First-principles data

IrMg6 (space group Cmcm), (111) facet, outermost layer Mg, subsurface Mg, Mg, Mg and Ir by DFT (r2SCAN) => electron work function 3.74 eV
IrAg2CaF8 (space group P2/m), (10-1) facet, outermost layer 2 F, subsurface F by DFT (r2SCAN) => electron work function 6.56 eV